Simulation summary

| Crystal | Functional | Remark | Result |
|---|---|---|---|
| Al$_{0.0625}$Ga$_{0.9375}$N/Al$_{0.5}$Ga$_{0.5}$N interface, strained to ZnO (0001) | HSE06+SOC | this method failed a lab check: barrier for holes | valence band discontinuity ΔE$_v$ (positive if higher in Al$_{0.0625}$Ga$_{0.9375}$N) 0.237 eV |
| C$_{49}$-TiSi$_2$ contact to CdS (0001) | r2SCAN | - | specific interface energy γ$_i$ -0.30 J/m² |